{"formula": "SrLaGe4", "sg": "P6/mmm", "case": "(11-20) surface plane, 6.6 Å slab", "xc": "PET-OMat-S (machine-learned potential)", "surface energy [J/m2]": 0.51}
{"formula": "HfNbO4", "sg": "P4/mmm", "case": "(101) surface plane, 11.6 Å slab", "xc": "PBE", "surface energy [J/m2]": 0.84}
{"formula": "In2AsSb", "sg": "P3m1", "case": "(11-20) surface, 4.5 Å film", "xc": "PET-OMat-S (machine-learned potential)", "surface energy [J/m2]": 0.29}
{"formula": "hafnium titanate", "sg": "P21/c", "case": "(001) surface plane, 10.4 Å slab", "xc": "PBE", "surface energy [J/m2]": 1.05}
{"formula": "HfGeO4", "sg": "Cmmm", "case": "(100) surface, 6.6 Å film", "xc": "r2SCAN", "surface energy [J/m2]": 0.89}
{"formula": "VMoC", "sg": "I-4m2", "case": "(100) surface plane, 8.3 Å slab", "xc": "r2SCAN", "surface energy [J/m2]": 2.27}
{"formula": "Zr2Ta3", "sg": "R-3m", "case": "(0001) surface, 4.9 Å film", "xc": "EAM (force field)", "surface energy [J/m2]": 1.91}
{"formula": "MnPdTe2", "sg": "P-3m1", "case": "(11-20) surface plane, 4.1 Å slab", "xc": "PBEsol", "surface energy [J/m2]": 0.38}
{"formula": "Ti4NbN5", "sg": "Immm", "case": "(001) surface plane, 7.5 Å slab", "xc": "LDA", "remark": "doubtful: it includes the strain energy of another functional's geometry", "surface energy [J/m2]": 3.35}
{"formula": "TiAl2", "sg": "I41/amd", "case": "(001) surface plane, 6.0 Å slab", "xc": "PBE", "remark": "doubtful: it includes the strain energy of another functional's geometry", "surface energy [J/m2]": 1.69}
{"formula": "Nb2AlC MAX phase", "sg": "P63/mmc", "case": "(10-10) surface, 13.4 Å film", "xc": "MACE-MPA-0 (machine-learned potential)", "surface energy [J/m2]": 2.57}
{"formula": "maslovite (PtBiTe)", "case": "(001) surface plane, 6.8 Å slab", "xc": "PBE", "surface energy [J/m2]": 0.40}
{"formula": "WC-type tantalum(III) nitride", "case": "(11-20) surface plane, 10.2 Å slab", "xc": "PBEsol", "surface energy [J/m2]": 3.46}
{"formula": "YAlSi", "sg": "Cmcm", "case": "(110) surface plane, 3.7 Å slab", "xc": "PBE", "surface energy [J/m2]": 1.37}
{"formula": "CuRu3", "sg": "Pm-3m", "case": "(111) surface plane, 4.3 Å slab", "xc": "vdW-DF-cx", "remark": "doubtful: it includes the strain energy of another functional's geometry", "surface energy [J/m2]": 2.33}
{"formula": "InAlP2", "sg": "P3m1", "case": "(11-20) surface, 8.0 Å film", "xc": "rSCAN", "remark": "doubtful: it includes the strain energy of another functional's geometry", "surface energy [J/m2]": 0.72}